Task: estimate the PBEsol result for Nb2Mo4Co3Ru3 in #25 (superlattice with 1/1 periodicity).
Answer: volume per atom 14 Å3/atom